Within HSE06, Mn1 Pd8 (I4/mmm, No. 139) (-1.5% equibiaxial strain in (110)) is found to have a mean atomic volume of 14.8 Å³/atom.